DFT results

CuZnO2 (Cm) by MACE-MPA-0 (machine-learned potential) (remark: without LO-TO splitting) -> highest optical phonon frequency at Γ 484 cm-1